First-principles data

pseudocubic Si3P4 (P-43m) by r2SCANh, of the electrons alone, at long wavelengths => birefringence Δn 0.000, refractive index (RI) 3.250
chalcopyrite AgGaS2 (I-42d) by HSEsol => calculated E_gap 2.19 eV [lab value: band gap = 2.64 eV (chalcopyrite, 298 K, direct)]
La2Pt3Ge (Pmm2) by Meep, on r2SCAN => wire-grid extinction ratio (ER) at λ = 365 nm 27.8 dB, transmittance of the wire-grid polariser at a wavelength of 365 nm 65 %
STAS (Sr3Al3TaSi2O14), gap: HSE06, wavelength: 470, thickness: 500 by r2SCAN => calculated Kane energy parameter of the lowest vertical band-to-band transition 1.04 eV
ZnGaAsS (R3m), temperature: 300, mass of: S, mass: 75.0 by Boltzmann equation in r2SCAN+rVV10, with S's mass set to 75 => relative coherence contribution to the lattice thermal conductivity at 300 K (BTE, r2SCAN, one element's mass changed) 0.00 %, four-phonon contribution to the total scattering rate of heat-carrying phonons at 300 K with one element's mass modified (BTE, r2SCAN) 10.0 %, phonon mean free path at 50% cumulative lattice thermal conductivity at 300 K (BTE, r2SCAN, one element's mass changed) 110.8 nm, BTE-calculated LTC along the a axis at 300 K using r2SCAN with one element assigned a different mass 18.54 W/(m·K), κL along b at 300 K (r2SCAN, phonon BTE, modified mass for one element) 18.54 W/(m·K), κL along c at 300 K (r2SCAN BTE, mass of one atomic species changed) 18.02 W/(m·K)
Ag2ZnGeS4 (Pc), carriers: electrons by HSE06 with spin-orbit coupling where it matters, over all directions => electron band mass 0.22 m0
Pb3CrO6 (Cmc21) by PBEsol => e33,max 0.36 C m⁻², maximum longitudinal piezoelectric strain coefficient 13.0 pC/N, highest longitudinal piezoelectric g constant 71.4 mV m/N, highest piezoelectric charge constant in shear 33.6 pC/N, hydrostatic piezoelectric coefficient dh 0.394 pC/N, max. k_t² 1.1 %
Sc2MgSi2 (210) (P4/mbm) by r2SCAN => surface energy per unit area 1.57 J m-2